First-principles data

formula & space group & case & theory & remark & result \\
\hline
trigonal Nb$_{2}$CSSe & P3m1, #156 & sheet, 3L & LDA & - & electronic density of states near the Fermi level (within about 0.2 eV) 0.236 states/eV per atom \\
La6Sn3O2 & I4/mmm & (101) surface, 4.8 Å film & PBEsol & - & electronic density of states near the Fermi level (within about 0.2 eV) 1.257 states/eV per atom \\
monoclinic FePdNi$_{4}$ intermetallic & C2/m, #12 & (100) surface, 3.8 Å thick & HSE06 & - & electronic density of states near the Fermi level (within about 0.2 eV) 0.287 states/eV per atom; DOS spin polarization near E$_{F}$ -22.04 %; largest local magnetic moment (spin contribution) 3.359 μB \\
IrRh & Pmmn & (100) surface, 12.1 Å film & LDA & doubtful & electronic density of states near the Fermi level (within about 0.2 eV) 1.306 states/eV per atom \\
W3Mo2Ni & Amm2 & (010) surface, 9.7 Å film & HSE06 & - & electronic density of states near the Fermi level (within about 0.2 eV) 0.583 states/eV per atom \\
trigonal vanadium molybdenum carbide VMoC & P3m1, #156 & (11$\bar{2}$0) surface, 7.4 Å thick & HSEsol & - & electronic density of states near the Fermi level (within about 0.2 eV) 0.530 states/eV per atom \\
LaRhPdP2 & P4/nmm & - & r2SCAN & - & electronic density of states near the Fermi level (within about 0.2 eV) 0.367 states/eV per atom \\
orthorhombic Al$_{2}$CoTeO$_{8}$ & Cmmm, #65 & (010) surface, 9.5 Å thick & PBEsol & - & electronic density of states near the Fermi level (within about 0.2 eV) 0.279 states/eV per atom; DOS spin polarization near E$_{F}$ -98.69 %; largest local magnetic moment (spin contribution) 0.799 μB \\
MgTi2Mo & - & (110) film, about 9 Å thick (on the ordered crystal's own axes), with Cd for the outermost Mg & r2SCAN & - & electronic density of states near the Fermi level (within about 0.2 eV) 1.158 states/eV per atom \\
tetragonal MgAuZn$_{2}$ intermetallic & I$\bar{4}$m2, #119 & (100) surface, 10.1 Å thick & r2SCAN & - & electronic density of states near the Fermi level (within about 0.2 eV) 0.309 states/eV per atom \\
rhombohedral LaNiCuGa intermetallic & R3m, #160 & - & HSE06 & - & electronic density of states near the Fermi level (within about 0.2 eV) 0.540 states/eV per atom; average v$_{F}$ 5.032 10⁵ m/s \\
hexagonal FeGa$_{2}$Al$_{6}$ intermetallic & P$\bar{6}$2m, #189 & (10$\bar{1}$0) surface, 6.1 Å thick & PBEsol & - & electronic density of states near the Fermi level (within about 0.2 eV) 0.556 states/eV per atom; DOS spin polarization near E$_{F}$ -24.90 %; largest local magnetic moment (spin contribution) 0.906 μB \\
tetragonal ScPd$_{5}$Zn$_{4}$ intermetallic & P4/mmm, #123 & (110) surface, 4.5 Å thick & PBEsol & - & electronic density of states near the Fermi level (within about 0.2 eV) 0.486 states/eV per atom \\
LaCuIn2 & Cmcm & (100) surface, 9.0 Å film & HSE06 & - & electronic density of states near the Fermi level (within about 0.2 eV) 0.406 states/eV per atom \\
hexagonal zirconium nickel germanide ZrNi$_{3}$Ge$_{2}$ & P6$_{3}$/mmc, #194 & (10$\bar{1}$0) surface, 10.3 Å thick & PBEsol & - & electronic density of states near the Fermi level (within about 0.2 eV) 0.738 states/eV per atom \\
Sr2PdZn & R3m & (11-20) surface, 4.4 Å film & r2SCAN+SOC & - & electronic density of states near the Fermi level (within about 0.2 eV) 0.386 states/eV per atom \\